With DFT-r2SCAN, we obtain for orthorhombic La2AuZn5 (Cmcm, no. 63) a calculated band gap of 0.00 eV.